First-principles data

Task: estimate the r2SCAN and r2SCAN+rVV10 result for Ca3Ba2Sb4 in P21/c.
Answer: high-frequency dielectric constant 11.2, ionic dielectric constant 8.32, refractive index 3.35, refractive index anisotropy (Δn) 0.363, sub-bandgap reflectance 0.292 and electronic polarizability 56.1 Å³ per formula unit